## tetragonal digallium pentatelluride (I4/m), +3% uniaxial strain parallel to [100]
MS-PBEl results
remark: doubtful
effective mass of electrons: 0.21 m_e

## orthorhombic BiNS₂F₆ (Cmmm)
HLE17 results
remark: doubtful
effective mass of electrons: 3.84 m_e

## double perovskite GdBa₂SbO₆
HSE06 results
effective mass of electrons: 0.37 m_e

## monoclinic thiourea (P2₁/c), pressurized to 4 GPa
vdW-DF-C09 results
remark: doubtful
effective mass of electrons: 0.88 m_e

## rhombohedral Al₄GaP₂As₃ (R3m)
PBEsol+D3 results
effective mass of electrons: 0.33 m_e

## monoclinic C₁₀H₄Cl₂N₄S₄ (P2₁/c)
r²SCAN+D3(BJ) results
effective mass of electrons: 0.75 m_e

## tetragonal calcium gallium oxide (Ca₃Ga₂O₆) (I4/mmm)
PBEsol results
effective mass of electrons: 0.37 m_e

## C5H8NO3PS (P21/c), at 1.5 GPa
LDA results
remark: doubtful
effective mass of electrons: 7.00 m_e